Simulation summary

Q: What does HISS+SOC give for Pt2CuAs [Fm-3m, #225]?
A: The mean atomic volume is 14.5 Å^3/atom.

Task: estimate the HISS result for BaPt2In2 [I4/mmm] (at 3 GPa).
Answer: mean atomic volume 23.4 Å^3/atom